Computed values

* rhombohedral SnPbTe2 [R-3m], point defect Bi_Te, substitution level 1/14: PET-OMat-S (machine-learned potential) substitution energy 1.11 eV
* (001) monoclinic AgAsO2 surface [C2], 18.9 Å slab: HSE06@PBE calculated smallest direct gap 3.780 eV
* monoclinic GaAlPSb [Cm], neutral point defect P_Sb, -1.5% biaxial epitaxial strain on (10-10) (ordered-phase indexing), 36-atom simulation cell, elemental phases as reference: GGA-PBEsol formation energy -0.94 eV
* rhombohedral SiC4 [R3m], point defect B_C (site 8 of 8), substitution level 1/32: GGA-PBE lattice constant a 2.772 Å, lattice constant c 34.51 Å, mean distance from the doped site to its 4 nearest neighbours 1.845 Å, change in volume per atom 0.616 %